DFT results

Within hybrid DFT (HSE06), Mg4ZnSe5 [R3m] is found to have a theoretical band gap of 3.0 eV. Within DFT (r2SCAN), AgScS2 [P-3m1] is found to have a theoretical band gap of 1.3 eV.